{"compound": "moly disulfide (MoS₂)", "system": "2D sheet", "method": "DFT (LDA)", "ionization energy [eV]": 6.15}
{"compound": "indium gallium selenide InGaSe₂", "space_group": "R3m", "system": "2D sheet, 2L", "method": "PBE+D3", "remark": "doubtful", "ionization energy [eV]": 5.40}
{"compound": "SiGe (100) surface", "space_group": "C2/m", "system": "12.8 Å film with H-terminated surfaces", "method": "DFT (LDA)", "ionization energy [eV]": 4.65}
{"compound": "4H-stannic sulfide", "space_group": "P6₃mc", "system": "2D sheet, 1 layer thick", "method": "HSEsol", "ionization energy [eV]": 7.39, "observed": "SnS2 (P-3m1): ionisation energy = 6.54 eV"}
{"compound": "SrKCO₃F (112̄0) surface", "space_group": "P6̄m2", "system": "7.8 Å thin film", "method": "DFT (PBE)", "ionization energy [eV]": 5.33}
{"compound": "indium gallium selenide In₅GaSe₆", "system": "neutral gallium-on-selenium antisite defect (GaSe) (site 5 of 6) in a sheet, 36-atom simulation cell", "method": "DFT (r2SCAN)", "remark": "doubtful", "ionization energy [eV]": 5.16}
{"compound": "Cd₄MgSe₃Te₂ (112̄0) surface", "space_group": "R3m", "system": "8.8 Å thin film", "method": "WC", "ionization energy [eV]": 5.65}
{"compound": "GeBiSbTe₄", "system": "2D sheet", "method": "DFT (r2SCAN)", "remark": "doubtful", "ionization energy [eV]": 5.38}
{"compound": "Al₃In₂As₄Sb (112̄0) surface", "space_group": "R3m", "system": "4.2 Å thin film", "method": "DFT (PBEsol)", "ionization energy [eV]": 5.36}
{"compound": "trimagnesium diphosphide (Mg₃P₂)", "space_group": "P3̄m1", "system": "(112̄0) facet, 6.2 Å thin film", "method": "HSE06@PBE", "ionization energy [eV]": 5.02}
{"compound": "silver copper oxide AgCu₃O₂", "space_group": "R3̄m", "system": "(0001) facet, 9.4 Å thin film", "method": "DFT (PBE)", "ionization energy [eV]": 5.37}
{"compound": "MoWTe₂S₂", "system": "2D sheet", "method": "DFT (PBE)", "ionization energy [eV]": 4.97}
{"compound": "AlGa₂P₂Sb (112̄0) surface", "space_group": "P3m1", "system": "6.1 Å thin film", "method": "DFT (PBE)", "ionization energy [eV]": 5.14}
{"compound": "beta-trisilicon tetranitride (0001) surface", "system": "4.4 Å thin film", "method": "HSE06@PBE", "ionization energy [eV]": 6.77}
{"compound": "InBiGaAlSb4", "space_group": "I-4", "system": "(100) surface, 6.4 Å film", "method": "DFT (PBEsol)", "ionization energy [eV]": 4.80}
{"compound": "m-hafnium(IV) oxide (001) surface", "system": "5.2 Å thin film", "method": "DFT (LDA)", "ionization energy [eV]": 7.29}
{"compound": "rock-salt caesium chloride (001) surface", "system": "7.1 Å thin film", "method": "DFT (r2SCAN)", "ionization energy [eV]": 6.03, "observed": "CsCl (Pm-3m): ionisation energy = 7.71 eV (photoelectric threshold)"}
{"compound": "Bi₂PCl₂I", "space_group": "Pmn2₁", "system": "2D sheet, 1 layer thick", "method": "DFT (LDA)", "ionization energy [eV]": 5.24}
{"compound": "CrMn2O6", "system": "sheet", "method": "DFT (PBE)", "ionization energy [eV]": 7.23}
{"compound": "hafnium titanium cobalt antimonide HfTiCo₂Sb₂", "space_group": "R3m", "system": "(112̄0) facet, 8.4 Å thin film", "method": "DFT (PBEsol)", "ionization energy [eV]": 4.25}
{"compound": "rock-salt zinc monoxide (001) surface", "space_group": "Fm3̄m", "system": "19.2 Å thin film", "method": "HSE06@PBE", "ionization energy [eV]": 6.53, "observed": "ZnO (P63mc): ionisation energy = 7.3 eV (n-type, depends on adsorbed gases)"}
{"compound": "GaAl2As3", "space_group": "Imm2", "system": "(010) surface, 18.1 Å film", "method": "DFT (PBEsol)", "ionization energy [eV]": 5.18}
{"compound": "titanium tin oxide TiSnO₄", "space_group": "I4̄m2", "system": "(100) facet, 7.6 Å thin film", "method": "DFT (LDA)", "ionization energy [eV]": 7.40}
{"compound": "SiC3", "space_group": "R3m", "system": "(11-20) surface, 5.6 Å film", "method": "PBE+rVV10L", "ionization energy [eV]": 5.11}